DFT results

| Formula | Functional | Cr-F distance to the leaving ligand in the reactant [Å] | Total Wiberg-Mayer bond order to the leaving ligand | Relaxed force constant of the bond that breaks [N/m] | Bader charge on the leaving ligand in the reactant [e] | Electronic dissociation energy to unrelaxed fragments [kJ/mol] |
|---|---|---|---|---|---|---|
| gas-phase reaction CrO2F2 → CrO2F + F | PBE0-D3(BJ) | 1.698 | 0.73 | 506 | -0.55 | 435 |